Computed values

SrMg3Ag2 in C2/m was studied in r2SCAN, where its width of hyperbolic range equals 0.00 eV and its mean interband ε2 from 800 to 2500 nm equals 46.
Within r²SCAN+rVV10 shifted to the HSE06 gap, SrGa2Br8 in C2/m is found to have a refractive index at long wavelengths of 1.82, an electronic permittivity of 3.30, a refractive index at 589 nm of 1.86, a birefringence at long wavelengths of 0.051, a birefringence at 589 nm of 0.055 and a Abbe number of 28.
EuGaGe in P63/mmc was studied in r2SCAN, where its energy of formation equals -0.71 eV per atom.
Fr2TaBr6 in Fm-3m was studied in r²SCAN+rVV10, where its computed least direct gap equals 0.47 eV and its computed band gap with spin-orbit coupling equals 0.33 eV.
Within r²SCAN+rVV10, Ag3BrCl3 in P21/m is found to have a mean Bader charge (Ag) of 0.68 e, a mean Bader charge (Br) of -0.37 e and a mean Bader charge (Cl) of -0.55 e.
SrRhRuO6 in P312 was studied in r2SCAN, where its energy above hull equals 28 meV/atom, its cohesive energy equals 4.89 eV/atom and its density equals 5.22 g/cm³.
Within r²SCAN+rVV10, C16H15NO4S in P-1 is found to have an energy above hull of 233 meV/atom, a cohesive energy of 5.00 eV/atom and a density of 1.51 g/cm³.
Fr3Li2F5 in Fmm2 was studied in r2SCAN, where its mean Bader basin volume (Fr) equals 37.8 Å³, its mean Bader basin volume (Li) equals 3.4 Å³ and its mean Bader basin volume (F) equals 17.1 Å³.
CePtH5 in Imm2 was studied in r2SCAN, where its net moment equals 0.00 μB per atom.
ScAg4Sn in P6/mmm was studied in r2SCAN, where its nearest neighbours (Ag–Ag) equals 2.77 Å and its nearest neighbours (Sc–Sn) equals 2.92 Å.
Rb2CaV3F12 in R-3m was studied in r²SCAN+U, where its energy of formation equals -3.34 eV per atom.
ScMg3Rh3 in Cmmm was studied in r2SCAN, where its nearest neighbours (Sc–Rh) equals 2.63 Å and its nearest neighbours (Mg–Rh) equals 2.68 Å.